First-principles data

NbW5Ta [Fmm2] was studied in GGA-PBEsol, where its near-Fermi-level density of states (DOS, window half-width ≈ 0.2 eV) equals 0.421 states/eV per atom, its Voigt–Reuss–Hill shear modulus equals 125.4 GPa, its Hill Young's modulus EH equals 327.9 GPa, its Poisson's ratio (Voigt–Reuss–Hill average) equals 0.307, its longitudinal wave velocity of the polycrystalline aggregate equals 5.071 km/s and its transverse sound velocity vt of the polycrystalline aggregate equals 2.674 km/s. Within PBEsol+D3(BJ), B2 LuZn [Pm-3m] is found to have a near-Fermi-level density of states (DOS, window half-width ≈ 0.2 eV) of 0.865 states/eV per atom and an average vF of 3.901 10⁵ m/s.